First-principles data

| crystal | symmetry | functional | calculated smallest direct gap [eV] |
|---|---|---|---|
| MgAu2F12 | P-4m2 | r²SCAN+D3(BJ) | 1.746 |